DFT results

r2SCAN-D4/SMD//B3LYP-D4 run on aqueous cleavage of the Al-O bond of [Al(OH)(H2O)4-OH2]²⁺ by water, water exchange in pure water, 3 additional explicit water molecules (remark: this method missed its lab check; continuum solvation is poor at so high a charge) finished: Gibbs energy of the reactant complex relative to the separated reactants (25 °C) = -31.3 kJ/mol, Gibbs energy of the transition state relative to the separated reactants (Al-O breaks, 25 °C) = 3.9 kJ/mol, Gibbs energy of the product complex relative to the separated reactants (25 °C) = -33.9 kJ/mol
CCSD(T)//ωB97X-D3(BJ) run on gas-phase dissociative ionization e⁻ + SiMe2(OH)2 → SiMe(OH)2 + CH3⁺ + 2 e⁻ (remark: not checked against measurements) finished: thermochemical threshold energy at 0 K = 13.87 eV
HSE06-D3//r2SCAN+rVV10 run on adsorption structure of Si2H6 on bare, non-hydroxylated m-HfO2(-111), coverage 0.76 per nm², reacted: split into SiH3 (on O) and SiH3 (on Hf), 1 Si-Si bond opened (remark: not checked against measurements; other products may be lower) finished: reactive adsorption energy from the gas (negative if exothermic) = -1.65 eV
ωB97M-V/SMD//B3LYP-D4 run on second intermediate in the aqueous cleavage of the Si-O bond of SiF3-OB(OH)2 (a cluster model of borosilicate glass) by acid hydrolysis with H3O⁺, 3 further explicit waters, etchant at 1 mol/L, associative path; at this point: adduct finished: Si-O Wiberg bond order (bond to the leaving group) = 0.59, intrinsic atomic orbital charge on the central Si = 1.98 e, intrinsic atomic orbital charge on the leaving O = -0.86 e
HISS run on O DB back-bonded to one Si near SiO2/Si(001), structure model 4, a-SiO2 side of interface 2, d = 3.1 Å (remark: one site in one model; shallow levels aren't counted; a metastable neutral radical may be missing) finished: stable charge across the gap of Si = -1 e
LC-ωPBE-D3(BJ)/SMD//B3LYP-D4 run on HF2⁻-mediated Si–O bond scission in the SiO2 model cluster Si(OH)F2-OSiH3 in water, 1 M etchant, 3 more waters treated explicitly, associative channel (remark: this method missed its lab check) finished: Gibbs energy barrier at 25 °C (largest rise from the reactants or any minimum reached first) = 36.0 kJ/mol, log10 of the Eyring rate per bond in s⁻¹ (25 °C, 1 mol/L of etchant) = 6.5
r2SCAN+rVV10 run on amorphous SiO2 with 4.1 F per nm², etch step (*O)2SiF2 + HCl(g) → (*O)SiClF2 + *OH (HCl breaking the Si-O back bond), at the Si that starts bonded to F at 1.56, F at 1.58, O at 1.60 and O at 1.61 Å, whose 1.61 Å bond breaks, 1.45 nm² cell (remark: one patch of a glass that a learned potential made; one site of one small amorphous model; the surface is metastable, as it has a lower form) finished: length of the new Si-Cl bond in the product = 2.02 Å, length of the new O-H bond in the product = 0.96 Å
r2SCAN with half a core hole run on amorphous In-Ga oxide (In:Ga = 3:1), O atom (neighbours Ga at 1.86 Å (which has 4 O), In at 2.09 Å (6 O), In at 2.15 Å (6 O); 3.41 Å from the defect) at an O vacancy (charge +2; the missing O was bonded to 3 In and 1 Ga; nearest metals In at 2.4 Å, In at 2.4 Å, In at 2.7 Å, Ga at 3.0 Å and Ga at 3.5 Å), 1 eV broadening, energy scale calibrated to ZnO's measured peak (remark: not checked against measurements; a learned potential made the glass; includes a lasting rearrangement of the glass) finished: peak cross-section of the O K-edge absorption (1st of 2 peaks) = 0.95 Mb, peak cross-section of the O K-edge absorption (2nd of 2 peaks) = 1.10 Mb